Calculated properties

Compound  System  Functional  Remark  Hf 4f core-level shift relative to the mean binding energy inside the defect-free monoclinic HfO₂ [eV]
monoclinic HfO2(001) on amorphous SiO2  Hf atom (bonded to 7 O at 2.02 to 2.31 Å; 6.5 Å from the defect's centre; 4.1 Å into the monoclinic HfO2 from the interface) at interstitial H (charge +1; 0.2 Å into the monoclinic HfO2 from the interface) in a stack  HSE06 ΔSCF  atoms' shifts narrowly missed their lab check; one small model of the interface; the frozen core made Hf's shifts 21% too large in test molecules  0.10